DFT results

CI on the (0001) surface of ruthenium by RPBE//rev-vdW-DF2 (remark: the same calculation in rev-vdW-DF2 missed its lab check) → formation energy (against CH4(g), HI(g) and H2(g)) 1.18 eV
peroxide defect (q = +2) formed by hole self-trapping in amorphous In-Zn oxide with In:Zn = 5:1, on atoms within a few Å of an O site at the top of the valence band, originally bonded to Zn at 1.97 Å, Zn at 1.98 Å, In at 2.18 Å, Zn at 2.19 Å, In at 2.61 Å, Fermi level at the conduction band minimum, against the perfect film by HSE06 (remark: a learned potential made the glass; not checked against measurements, and a related check on crystals missed; one site in one model) → formation energy (charge +2) 1.84 eV
Pt(CH$_3$)$_2$ adsorbed on Si-terminated PtSi(011) (axes b < a < c) by r2SCAN+rVV10//rev-vdW-DF2 (remark: the same calculation in rev-vdW-DF2 missed its lab check; a pose with a barely broken bond is lower; some starts fell apart, so it may be short-lived) → formation energy (against Pt(s), CH4(g) and H2(g)) 0.64 eV
SiHI2 adsorbed on Si-terminated ZrSi2(021) (axes c < a < b) by rev-vdW-DF2 (remark: this method missed its lab check) → formation energy (against HI(g), SiH4(g) and H2(g)) -2.72 eV
NCHCHN adsorbed on Al/Ni-terminated NiAl(110) by rev-vdW-DF2 (remark: this method missed its lab check) → formation energy (against NH3(g), CH4(g) and H2(g)) 2.73 eV
fluorine substituting for oxygen in amorphous indium gallium zinc oxide (In:Ga:Zn = 2:1:1), original site bonds O–Ga 1.84 Å, O–Zn 1.86 Å, O–In 2.14 Å, E$_F$ = E$_{CBM}$, chemical potentials from ½F$_2$ and ½O$_2$ by r2SCAN (remark: a learned potential made the glass; not checked against measurements; one site in one model; includes a lasting rearrangement of the glass) → formation energy (charge +1) -1.49 eV
O interstitial in amorphous In-Ga-Zn-O (In:Ga:Zn = 2:3:1), at a site where it rests at charge 0 as a peroxide ion, with O bonded to Ga at 1.94 Å, In at 2.25 Å, Ga at 2.29 Å, and O bonded to In at 2.21 Å, In at 2.35 Å, Fermi level at the conduction band minimum, against ½O2 by r2SCAN (remark: a learned potential made the glass; not checked against measurements, and a related check on crystals missed; one site in one model) → formation energy (charge 0) 0.90 eV, formation energy (charge -2) -0.91 eV
fluorine substituting for oxygen in amorphous gallium zinc oxide with Ga:Zn = 2:1, O site, pre-defect bonds to Ga of 1.84/1.86/1.89 Å, E$_F$ = E$_C$, vs. ½F$_2$ and ½O$_2$ by DD-PBE0 (remark: a learned potential made the glass; not checked against measurements; one site in one model) → formation energy (charge +1) 1.23 eV
Mo((CH3)3CN)2(N(CH3)2)(NH2) adsorbed on Mo/N-terminated β-Mo2N(001) by rev-vdW-DF2 (remark: this method missed its lab check) → formation energy (against Mo(s), CH4(g), NH3(g) and H2(g)) 2.51 eV
SiCHCH2 adsorbed on Cu(111) by RPBE//rev-vdW-DF2 (remark: the same calculation in rev-vdW-DF2 missed its lab check) → formation energy (against CH4(g), SiH4(g) and H2(g)) 2.87 eV
CCCCC on Ni/Si-terminated NiSi(111) by rev-vdW-DF2 (remark: this method missed its lab check; the surface itself rearranges) → formation energy (against CH4(g) and H2(g)) 9.45 eV
cyclo-C(C)CHCHCHCH adsorption structure on Ir(211) by r2SCAN+rVV10//rev-vdW-DF2 (remark: the same calculation in rev-vdW-DF2 missed its lab check) → formation energy (against CH4(g) and H2(g)) 5.51 eV
CFO on the (110) surface of molybdenum by rev-vdW-DF2 (remark: this method missed its lab check) → formation energy (against H2O(g), CH4(g), HF(g) and H2(g)) 0.79 eV
fluorine substituting for oxygen in amorphous gallium zinc oxide with Ga:Zn = 1:1, on O site, pre-defect bond distances to Ga/Zn/Zn = 1.79/1.90/1.95 Å, E$_C$ − E$_F$ = 0, w.r.t. ½F$_2$ and ½O$_2$ by DD-PBE0 (remark: a learned potential made the glass; not checked against measurements; one site in one model) → formation energy (charge +1) 0.23 eV
CH3C(CH3)CH3 adsorbed on Hf/N-terminated HfN(100) by RPBE//rev-vdW-DF2 (remark: the same calculation in rev-vdW-DF2 missed its lab check; the program warned about an electronic state) → formation energy (against CH4(g) and H2(g)) 3.04 eV
Ta(HN(CH3)2)(N(CH3)2)2(NH2) adsorbed on N-terminated ε-TaN(10-11) by rev-vdW-DF2 (remark: this method missed its lab check) → formation energy (against Ta(s), CH4(g), NH3(g) and H2(g)) 0.75 eV